First-principles data

- monoclinic Cs2C2O4 (dicesium oxalate) in P21/c, No. 14, F incorporated on the O sublattice (F_O), reduced coordinates (0.5, 0.15, 0.77), position 4e: r2SCAN with HSE06 band edges (remark: further charges may be stable) charge-state transition level (+/0) referenced to the VBM 2.63 eV, charge-state transition level (+/0) under the CBM 3.28 eV, charge-state transition level (0/-) referenced to the VBM 3.70 eV, charge-state transition level (0/-) under the CBM 2.22 eV
- cuprite red copper oxide, O-site vacancy (V_O): HSE06 μ_spin(q = 0) 0 μ_B